Simulation summary

Calculations on a C dangling bond (backed by three Si) near the interface of SiO2 on the polar faces of 4H-SiC (0.9 Å into the 4H-SiC from interface 2, the C face, (000-1), of 4H-SiC against SiO2) with TASK (remark: one site in one model; shallow levels aren't counted) yield a favored charge state with the Fermi energy at the 4H-SiC VBM of 0.00 e and a lowest-formation-energy charge state at the 4H-SiC conduction band minimum of -1 e.